r²SCAN+rVV10 predicts that Bi2LaRh (I4/mmm) has a Fermi-level density of states of 0.65 per eV per atom.
r²SCAN predicts that AgAuBa2Mg (P4/nmm) has a Fermi-level density of states of 0.67 per eV per atom.
r²SCAN predicts that AuLaNi (P2_1/c) has a Fermi-level density of states of 0.59 per eV per atom.
r²SCAN gives N3SiTi4 (P6_3/mmc) a Fermi-level density of states of 0.45 per eV per atom.
r²SCAN gives NiSr3 (Pnma) a Fermi-level density of states of 0.62 per eV per atom.
r²SCAN predicts that ScZr6Zn (Amm2) has a Fermi-level density of states of 1.28 per eV per atom.
r²SCAN predicts that InLi6Tl3 (P2_1/m) has a Fermi-level density of states of 0.30 per eV per atom.
r²SCAN predicts that NbP (I4_1md) has a Fermi-level density of states of 0.054 per eV per atom.
r²SCAN predicts that Ga5MoRu6 (Immm) has a Fermi-level density of states of 0.30 per eV per atom.
r²SCAN predicts that CaIrP (Pmc2_1) has a Fermi-level density of states of 0.51 per eV per atom.
r²SCAN gives ZrCo4Ni (F-43m) a Fermi-level density of states of 1.15 per eV per atom.
r²SCAN predicts that Mg3Rh2Zr (Amm2) has a Fermi-level density of states of 0.36 per eV per atom.
r²SCAN predicts that B24ScZr (R-3m) has a Fermi-level density of states of 0.089 per eV per atom.
r²SCAN predicts that Sc2Pd9Sb (P4/mmm) has a Fermi-level density of states of 0.19 per eV per atom.
r²SCAN gives DyGaPt (Pnma) a Fermi-level density of states of 0.49 per eV per atom.
r²SCAN gives Ge4Pt2Y3 (C2/m) a Fermi-level density of states of 0.38 per eV per atom.
r²SCAN predicts that Rh4Si3Sb (Pm) has a Fermi-level density of states of 0.20 per eV per atom.
r²SCAN gives TiCoAl (Pnma) a Fermi-level density of states of 0.53 per eV per atom.
r²SCAN predicts that La2Pd2Ga (C2/m) has a Fermi-level density of states of 0.78 per eV per atom.
r²SCAN gives C2SbSiZr4 (P-6m2) a Fermi-level density of states of 0.47 per eV per atom.
r²SCAN predicts that Rh2Si2Y3 (Pbcm) has a Fermi-level density of states of 0.49 per eV per atom.
r²SCAN predicts that Zr2Rh3Ga9 (Cmcm) has a Fermi-level density of states of 0.18 per eV per atom.
r²SCAN predicts that Ag5MnSe5 (C2/m) has a Fermi-level density of states of 0.37 per eV per atom.
r²SCAN predicts that Cu4GeIn (F-43m) has a Fermi-level density of states of 0.23 per eV per atom.